Computed values

Formula & System & Functional & Remark & ΔE$_{seg}$ for the preferred segregation site, vs an interstitial site in bulk MoSi$_{2}$ (<0 = bound) [eV] \\
\hline
interstitial H at the coincidence interface of tetragonal MoSi2(110) with O-terminated α-quartz SiO2(0001) & one solute atom per 1.59 nm², matched at 9:7 surface cells, rotated by 19°, SiO2 strained by 4.4% and 4% & RPBE & not checked against measurements; an idealized interface, with no sites tried inside the SiO2; the partner has distorted & -1.68 \\